Q: What does r²SCAN give for a Ga atom (bonded to 4 O; 3.62 Å from the defect) at an O vacancy (charge +2; the missing O was bonded to 1 In and 2 Ga; nearest metals Ga at 1.6 Å, Ga at 2.1 Å, In at 2.3 Å, In at 3.3 Å and Zn at 3.6 Å) in a-InGaZnO₄ cooled at a rate of 270 × 10¹² K/s (remark: not checked against measurements; a learned potential made the glass; includes a lasting rearrangement of the glass; without the cell's charged background, about 0.2 eV higher per unit of positive charge; with the core hole its sign may differ)?
A: The initial-state Ga 1s core-level shift (CLS) from the mean Ga binding energy in the defect-free film is 0.64 eV and the initial-state contribution to the Ga 1s binding energy shift, referenced to the same atom with no defect present is 0.27 eV.